Q: What does r2SCAN+rVV10 give for Bi3RbTe6Tl2 (P-3m1)?
A: The gap's change for 1% of stretch in the plane is -51 meV.